First-principles data

free-standing (111) slab of monoclinic (P21/c) HfO2 with 8 cation layers, bare by r²SCAN on r²SCAN+rVV10 geometries (remark: not checked against measurements) => γ_surf (mean of both faces) 1.49 J/m2, ΔE vs. bulk monoclinic (P21/c) 281.7 meV per cation, unsigned vacuum potential jump ΔV_vac between opposite faces 0.00 eV
a free-standing (110) film of 8 cation layers cut from tetragonal (P42/nmc) Hf0.5Zr0.5O2, indexed on a 3.6 × 3.6 × 5.2 Å cell, Hf and Zr in alternate planes, with 2 × (O replaced by 2 F) on each face per 26 Å² cell by one-shot HSE06 on r²SCAN+rVV10 orbitals and geometries (remark: not checked against measurements; it may have no barrier to the lower form; only metastable) => γ_surf (mean of both faces, relative to the crystal and free HF and H2O at 0 K) -1.42 J/m2, relative energy (references: monoclinic P21/c bulk, free HF and free H2O, 0 K) -163.7 meV per cation, energy of the exchange reaction between the bare film and HF, evolving H2O, per O replaced by 2 F (negative if exothermic) -2.489 eV, shift in bulk-based ionization potential from the bare-slab value (averaged over both surfaces) 0.24 eV
T-phase (P42/nmc) ZrO2 (112) film with 8 layers of metal ions and vacuum on both sides, indexed on a 3.6 × 3.6 × 5.2 Å cell, with 1 × (3 O replaced by 2 N) on each face per 37 Å² cell by r²SCAN on r²SCAN+rVV10 geometries (remark: not checked against measurements; it may have no barrier to the lower form; only metastable) => γ_surf (mean of both faces, relative to the crystal and free NH3 and H2O at 0 K) 3.55 J/m2, relative energy (references: monoclinic P21/c bulk, free NH3 and free H2O, 0 K) 1105.2 meV per cation, reaction energy per 3 O replaced by 2 N in the bare film, consuming NH3 and releasing H2O (negative if favorable) 4.252 eV, unsigned vacuum potential jump ΔV_vac between opposite faces 0.18 eV